Computed values

| Compound | System | Theory | Remark | Core-level Mg 2p3/2 binding-energy shift (relative to Mg bonded to 10 C in gaseous MgCp2) [eV] | Initial-state part of the Mg 2p3/2 shift (relative to Mg bonded to 10 C in gaseous MgCp2) [eV] | Final-state (screening) part of the Mg 2p3/2 shift (relative to Mg bonded to 10 C in gaseous MgCp2) [eV] |
|---|---|---|---|---|---|---|
| hydroxylated MgO(111) surface with 13.1 bridging OH groups per nm² | Mg atom (bonded to 3 O of the surface) of the adsorbed product of the step O-H* + O-Mg(C5H5)* → (O)2Mg* + CpH (earlier: MgCp2 binds at O-H and loses Cp as CpH), adsorption density 1.09 nm⁻² | r2SCAN ΔSCF on r2SCAN+rVV10 geometries | not checked against measurements; the product may have lower forms | -3.44 | -2.92 | -0.52 |